Simulation summary

crystal & case & method & remark & result \\
\hline
V_O–NH complex near the o-HfO$_{2}$(100)/a-SiO$_{2}$ interface & depth into orthorhombic HfO$_{2}$ from interface 1: 0.7 Å & HSE06 hybrid DFT & one site in one model; this method missed its lab check & isotropic N-14 hyperfine coupling of the atom with the most spin (charge state +1) 27.9 MHz \\
interstitial oxygen near the interfaces of SiO$_{2}$ with the two polar faces of Al$_{0.25}$Ga$_{0.75}$N & 5.1 Å into the Al0.25Ga0.75N from interface 2, the N face, (000-1), of Al0.25Ga0.75N against SiO2, bonded to 2 Al + 2 Ga at charge +2, bonded to 3 Al at charge -2 & HSE06 hybrid DFT & one site in one model; the defect moves or rebonds away from this site; this method missed its lab check & isotropic N-14 hyperfine coupling of the atom with the most spin (charge state +1) 21.9 MHz \\
Ga vacancy near the pseudomorphic Al$_{0.25}$Ga$_{0.75}$N/GaN(0001) interface & 1.0 Å deep in Al$_{0.25}$Ga$_{0.75}$N, from interface 2 (N-polar (000$\bar{1}$) GaN against Al$_{0.25}$Ga$_{0.75}$N), 4-fold N coordinated & HSE06 hybrid DFT & one site in one model; this method missed its lab check & isotropic N-14 hyperfine coupling of the atom with the most spin (charge state -1) 17.2 MHz \\